First-principles data

1. monoclinic Pu(OH)2Cl (P2_1/m): HSE06 hybrid DFT theoretical least direct gap 3.29 eV
2. Cu3Ti-type Cu3Sn: r2SCAN meta-GGA interband ε2 (0.5 eV) 46, interband ε2 (0.75 eV) 29, interband ε2 (1 eV) 10, interband ε2 (1.25 eV) 6.2, interband ε2 (1.5 eV) 6.4, interband ε2 (2 eV) 17
3. tetragonal KMgAs (P4/nmm): r2SCAN+rVV10 elastic constant (C11) 75.7 GPa, elastic constant (C12) 8.8 GPa, elastic constant (C13) 18.3 GPa, elastic constant (C33) 49.5 GPa, elastic constant (C44) 13.7 GPa, elastic constant (C66) 30.6 GPa
4. tetragonal LaPdGa2Al (I-4m2): r2SCAN meta-GGA electrons per atom (filled shells, La 5d) 2.1, band centre from the Fermi level (filled shells, La 5d) -2.12 eV, electrons per atom (filled shells, La 4f) 0.1, band centre from the Fermi level (filled shells, La 4f) -1.65 eV, electrons per atom (filled shells, Pd 4d) 9.2, band centre from the Fermi level (filled shells, Pd 4d) -3.09 eV